Calculated properties

Sr2ZrSnO6 (Fm-3m, no. 225) was studied in SCAN, where its theoretical smallest direct gap equals 4.942 eV. GaAl5As6 (Pmm2, no. 25) (uniaxial strain ε = +2% along [010]) was studied in DFT (LDA), where its electron effective mass equals 0.28 m_e. Ge2Sb2SeTe4 (Cm, no. 8) was studied in MACE-MPA-0 (machine-learned potential), where its formation energy equals -0.11 eV atom⁻¹. Within DFT-PBE, a 2D form of Mo3Se5S (+1.5% in-plane biaxial strain) is found to have a theoretical smallest direct gap of 1.337 eV.